At the r2SCAN meta-GGA level, Mg6AuIn (P-6m2) shows an unscreened free-carrier plasma energy ħω_p of 5.61 eV, a minimum Drude plasma frequency over polarization directions of 5.48 eV, a lowest plasmon frequency of 11.19 eV, a Q_LSP (−ε′/ε″) at 633 nm of 1.1, a solar energy absorption of an opaque layer of 20 % and a daylight transmission at 10 nm thickness of 17 %.